DFT results

amorphous InGaZnO$_{4}$ generated with a cooling rate of 270 K/ps, In atom (bonded to 6 O at 2.09 to 2.35 Å), defect-free quenched configuration #1
functional: r²SCAN
remark: such values missed their lab check, which had only other elements; a learned potential made the glass
quadrupole coupling C_Q of ¹¹⁵In: 125 MHz
field-gradient asymmetry η: 0.67